Computed values

According to r²SCAN, SnMgP2 (space group P-4m2) has a shear modulus μ of 30 GPa and a Young's modulus of elasticity of 78 GPa. At the Boltzmann equation in PET-MAD, on a structure that the potential relaxed and DFT didn't level, NbScMg2O6 (space group R3) (temperature: 300) shows a relative coherence contribution to the lattice thermal conductivity at 300 K (BTE, machine-learned potential) of 6.00 %, a cutoff MFP giving half of the total lattice thermal conductivity at 300 K by the BTE with a machine-learned force field of 34.3 nm, an a-axis lattice thermal conductivity at 300 K (BTE, machine-learned potential) of 7.71 W/m·K, a κ_lat along the b axis at 300 K from the phonon Boltzmann equation with a machine-learned potential of 7.71 W/m·K and a lattice thermal conductivity along the c axis at 300 K (BTE, MLIP) of 7.18 W/m·K. According to DD-r²SCANH with spin-orbit coupling, NbTaO5 (space group P-1) has a calculated E_g of 4.85 eV. According to r²SCAN+U, with HSE06's ε∞, TiMn2O6 (space group P4_2/mnm) has a highest zone-centre vibrational frequency including the LO shift of 816 cm⁻¹ and a Δn(0) of 0.12.